{"formula": "CdMgPtSb", "sg": "F-43m", "xc": "HSE", "N(E) within ~0.2 eV of E_F [states/eV per atom]": 0.498, "average Fermi velocity [10⁵ m/s]": 7.803}